According to r2SCAN+rVV10, CsGeSb (No. 156) has an E_f of -0.34 eV atom⁻¹.
At the r2SCAN meta-GGA level, YPd7P2 (No. 139) shows an unscreened Drude plasma energy of 4.04 eV, a lowest bare plasma energy over all polarisations of 3.32 eV, an α_s (opaque sample) of 47 %, a visible transmittance T_vis at a film thickness of 10 nm of 22 %, a spectral extent of optical hyperbolicity of 0.00 eV and an average interband ε₂ between 800 and 2500 nm of 18.
At the r2SCAN meta-GGA level, Nb5Pd2 (No. 139) shows a mean Bader basin volume V_Bader of Nb of 16.9 Å3 and a mean Bader basin volume V_Bader of Pd of 17.9 Å3.
At the r2SCAN+rVV10 shifted to the HSE06 gap level, Na3Li3HgBr8 (No. 166) shows a photon energy hν at the 1 per micron onset of direct absorption of 3.53 eV, a computed absorption onset relative to the band gap of 0.53 eV, a photon energy hν at the 10 per micron onset of direct absorption of 4.42 eV, a direct optical absorption coefficient α at λ = 589 nm of 0.00 per μm and an ideal PCE at 0.5 μm absorber thickness (direct transitions only) of 1.2 %.
At the r2SCAN+rVV10 level, NaAg2RuBr8 (P2/m) shows a mean Bader basin volume V_Bader of Na of 9.1 Å3, a mean Bader basin volume V_Bader of Ag of 18.9 Å3, a mean Bader basin volume V_Bader of Ru of 14.1 Å3 and a mean Bader basin volume V_Bader of Br of 32.5 Å3.
According to r2SCAN meta-GGA, Zn2ScO2(PO4) (No. 15) has an E_hull of 71 meV per atom, a cohesive energy per atom of 5.22 eV atom⁻¹ and a calculated density of 4.36 g cm⁻³.
At the r2SCAN meta-GGA level, Sr4Pd2Ag3 (No. 12) shows a plasma frequency of 3.05 eV, a Fermi-surface rms average of v_F of 4.48 ×10⁵ m/s, a figure of merit ρ_0λ of 25.5 ×10⁻¹⁶ Ω m², a lowest free-carrier plasma energy of 2.03 eV, a maximum plasma frequency of 3.62 eV and a resistivity–mean free path product along the best axis of 18.8 ×10⁻¹⁶ Ω m².
According to r2SCAN meta-GGA, PdAgZn6 (No. 187) has a real part of the dielectric constant at a wavelength of 633 nm of -11 and a dielectric loss factor ε″ at 633 nm wavelength of 5.6.
According to r2SCAN meta-GGA, Rb2Li14Sn3O14 (No. 71) has a r²SCAN bandgap excluding SOC of 4.11 eV.
At the r2SCAN meta-GGA level, ZnInAlO4 (No. 63) shows an electron effective mass along the b axis of 0.28 mₑ, an electron effective mass along [001] of 0.29 mₑ and a m_e* along a of 0.30 mₑ.
According to r2SCAN meta-GGA, LaAg2PuO2Te2 (No. 99) has a largest local spin moment inside an integration sphere of 4.38 μB.
At the r2SCAN+rVV10 level, C7H6BNO2 (Fdd2) shows a minimum H–O interatomic distance of 1.00 Å, a minimum C–H interatomic distance of 1.08 Å, a minimum C–N interatomic distance of 1.29 Å, a minimum B–O interatomic distance of 1.34 Å, a nearest-neighbour spacing d(C–C) of 1.38 Å and a minimum O–N interatomic distance of 1.40 Å.
According to r2SCAN meta-GGA, Ga7Sn (No. 139) has a real part of the dielectric constant at a wavelength of 633 nm of -59 and a dielectric loss factor ε″ at 633 nm wavelength of 23.
At the HSE06 hybrid DFT level, K2S (P63/mmc) shows a computed direct gap E_g^dir of 3.24 eV and a computed band gap in the presence of spin-orbit coupling of 3.24 eV.
According to r2SCAN meta-GGA, NbPtGa (No. 216) has an average electron effective mass of 0.19 mₑ.
At the r2SCAN meta-GGA level, Ag(BF4)3 (No. 161) shows an Ag 4d electron count per atom (filled states) of 9.0, a mean energy of the filled silver 4d states measured from the valence band edge of -3.14 eV, a B 2p electron count per atom (filled states) of 0.8, a mean energy of the filled boron 2p states measured from the valence band edge of -4.28 eV, a F 2p electron count per atom (filled states) of 5.5 and a mean energy of the filled fluorine 2p states measured from the valence band edge of -2.29 eV.
At the r2SCAN+U+rVV10 level, Na6TiI8 (R-3m) shows a magnetization M of 0.13 μB per atom.
At the r2SCAN meta-GGA level, Ca7Pt2Au2 (Imm2) shows a DOS(E_F) (with SOC) of 0.44 per eV per atom.
At the r2SCAN meta-GGA level, Sc4Co2RhGa (R-3m) shows a magnetization M of 0.00 μB per atom.
At the r2SCAN+rVV10 level, C14H10N4 (No. 2) shows an E_hull of 289 meV per atom, a cohesive energy per atom of 5.26 eV atom⁻¹ and a calculated density of 1.49 g cm⁻³.
According to r2SCAN+rVV10, C12H9Cl4NO2 (P-1) has an average Bader charge of C of 0.35 e, an average Bader charge of H of 0.02 e, an average Bader charge of O of -1.19 e, an average Bader charge of N of -1.28 e and an average Bader charge of Cl of -0.16 e.
At the r2SCAN shifted to the HSE06 gap level, Rb3YF7 (No. 8) shows a principal refractive index at 589 nm (20° from a) of 1.41, a refractive index at 61° from [001] at a wavelength of 589 nm of 1.46 and an index of refraction along b at a wavelength of 589 nm of 1.56.
According to r2SCAN meta-GGA, LaAuZn2 (No. 38) has a Zn 3d electron count per atom (filled states) of 9.9 and an E_F-referenced center of mass of the occupied Zn 3d partial DOS of -7.48 eV.
According to r2SCAN+U+rVV10, MnIn2SnCl6 (R-3) has a basal-plane hole effective mass of 1.3 mₑ and an effective mass of holes in the c direction of 1.9 mₑ.